- anatase TiO2, (112) film at +0.5% biaxial strain, space group C2/c: r2SCAN+rVV10 (remark: not checked against measurements) strain energy relative to the unstrained cell 1.4 meV per formula unit, average biaxial stress (+ tensile, − compressive) 1.2 GPa